Calculated properties

compound; symmetry; method; relative energy vs. the P-4m2 polymorph [meV/atom]
AlAgSe2; P42/m; GGA-PBEsol; 36.99